First-principles data

According to PBE0-D3(BJ), the gas-phase reaction ReF2 → ReF + F has a reactant Re-F distance to the leaving group of 1.913 Å, a summed Wiberg-Mayer bond order to the departing ligand of 0.65, a relaxed bond force constant k$_{relaxed}$ for the bond that dissociates of 406 N/m, a q$_{Bader}$(LG), reactant (LG = leaving group) of -0.70 e and a non-ZPE-corrected dissociation energy to fragments in their unrelaxed geometries of 566 kJ/mol.